Task: estimate the r2SCAN result for triclinic CsWO$_{3}$F (#2).
Answer: ε$_{∞}$ (r2SCAN) 2.87

Task: estimate the r2SCAN result for orthorhombic calcium orthoplumbate (#55).
Answer: crystal density 6.04 g cm⁻³, E$_{hull}$ (compound itself excluded from the hull) -41 meV per atom and cohesive energy 4.98 eV per atom

Q: What does r2SCAN give for tetragonal CsNa$_{2}$Ba$_{2}$H$_{5}$I$_{2}$ (#139)?
A: The bulk elastic modulus is 21 GPa.

Q: What does r2SCANh give for triclinic AgMgGe$_{22}$O$_{46}$ (#2)?
A: The enthalpy of formation is -1.76 eV per atom.

Q: What does r2SCAN give for trigonal Zr$_{36}$In$_{18}$N$_{19}$ (#156)?
A: The G is 85 GPa and the modulus of elasticity is 213 GPa.

Task: estimate the DD-r2SCANH result for monoclinic CaAl$_{3}$SiN$_{5}$ (#4).
Answer: calculated electronic band gap 5.98 eV

Q: What does r2SCAN+D4 give for the (102) surface of Au5Bi2Sb4 (C2/c)?
A: The E$_{surf}$ is 0.63 J m⁻².

Q: What does r2SCAN+U with independent particles and HSE06's gap, at long wavelengths give for tetragonal lithium nickel vanadate (#91) (gap: HSE06, wavelength: 589, thickness: 500)?
A: The n(0) (IPA) is 2.18 and the independent-particle birefringence Δn in the long-wavelength limit is 0.004.

Task: estimate the vdW-DF-cx result for 3R-tantalum(IV) sulfide.
Answer: crystal density 7.14 g cm⁻³, E$_{hull}$ (compound itself excluded from the hull) 0 meV per atom and density of states at the Fermi level 0.78 per eV per atom
Experiment gives TaS2 (hexagonal) a density of 6.86 g/cm³ (298 K).

Task: estimate the r2SCAN result for orthorhombic RbV$_{4}$O$_{10}$ (#71) (remark: the magnetic order is undecided).
Answer: maximum magnetic moment on an individual atom 0.21 μ_B, saturation magnetization 0.04 T, modulus of the electron spin polarization P(E$_{F}$) 100 % and E(lowest non-FM order) − E(FM) 0.0 meV per magnetic atom

Task: estimate the G0W0 from r2SCAN, before the exciton result for Sr23HgSi8O40 (P2).
Answer: calculated QP gap E$_{g}$ (G₀W₀, no e–h interaction) 5.04 eV

Task: estimate the r2SCANh result for orthorhombic CuVS$_{3}$ (#62).
Answer: calculated minimum direct band gap 0.80 eV, crystal density 3.88 g cm⁻³ and E$_{hull}$ (compound itself excluded from the hull) 131 meV per atom

Task: estimate the r2SCAN result for triclinic Cd$_{17}$Al$_{2}$Si$_{6}$O$_{32}$ (#2).
Answer: enthalpy of formation -2.00 eV per atom

Q: What does HSE06 give for Cd9Te7Se2 (P-4m2)?
A: The calculated minimum direct band gap is 1.32 eV.

Q: What does r2SCAN give for Ti3Pt2C2 (P2/m)?
A: The G is 105 GPa and the modulus of elasticity is 271 GPa.

Task: estimate the r2SCAN result for tetragonal MgAu$_{3}$ (#139).
Answer: magnetic moment per atom 0.00 Bohr magnetons per atom

Q: What does r2SCAN give for rhombohedral Li$_{6}$Al$_{7}$O$_{14}$ (#148)?
A: The enthalpy of formation is -2.88 eV per atom.

Task: estimate the r2SCAN+rVV10 result for tetragonal Pd$_{3}$Pb$_{3}$Bi$_{4}$ (#87).
Answer: magnetic moment per atom 0.00 Bohr magnetons per atom

Task: estimate the r2SCAN result for the (010) facet of orthorhombic NbFeSn (#62).
Answer: E$_{surf}$ 1.52 J m⁻²

Task: estimate the r2SCAN+D4 result for Lu2Hf3S9 (C2/m).
Answer: magnetic moment per atom 0.00 Bohr magnetons per atom

Q: What does HSE06 give for K2MoO(O2)F4 (Cmc21)?
A: The calculated electronic band gap is 4.30 eV.

Q: What does r2SCAN give for orthorhombic Ti$_{3}$Pt$_{7}$Au$_{4}$ (#65)?
A: The G is 60 GPa and the modulus of elasticity is 164 GPa.

Q: What does r2SCAN+rVV10 give for Pr3SbSe3 (I4132)?
A: The enthalpy of formation is -1.91 eV per atom.

Task: estimate the HSE06 result for YGa8Al7As16 (I-42m).
Answer: calculated electronic band gap 1.74 eV

Q: What does r2SCAN give for AlF3 (Pnma)?
A: The calculated electronic band gap is 7.74 eV.
As measured, AlF3 (R-3c) has a band gap of 11.0 eV (approximate value).

Task: estimate the r2SCAN result for the (01-1) facet of triclinic Zn$_{2}$GaF$_{7}$ (#2).
Answer: E$_{surf}$ 0.48 J m⁻²

Q: What does r2SCAN+rVV10 give for tetragonal niobium arsenide (#109)?
A: The crystal density is 7.99 g cm⁻³, the E$_{hull}$ (compound itself excluded from the hull) is -118 meV per atom, the cohesive energy is 5.73 eV per atom and the density of states at the Fermi level is 0.06 per eV per atom.
As measured, it has a density of 7.93 g/cm³ (tetragonal).

Task: estimate the r2SCAN result for neutral V$_{S}$ in monoclinic NaLiSc$_{2}$Hf$_{4}$S$_{12}$ (#12) (under sulfur-rich conditions).
Answer: E$_{form}$ 4.32 eV

Task: estimate the HSE06 result for Ba11Sb4Te5 (Cc).
Answer: calculated minimum direct band gap 1.75 eV and calculated E$_{g}$^SOC 1.57 eV

Task: estimate the r2SCAN result for tetragonal lithium orthoniobate (#121).
Answer: bulk elastic modulus 65 GPa

Q: What does r2SCAN give for orthorhombic InAlF$_{4}$ (#62)?
A: The calculated minimum direct band gap is 2.98 eV.

Q: What does r2SCAN give for the (102) facet of tetragonal Ni$_{3}$Zn$_{2}$Si (#123) (spin polarisation off)?
A: The WF is 4.52 eV.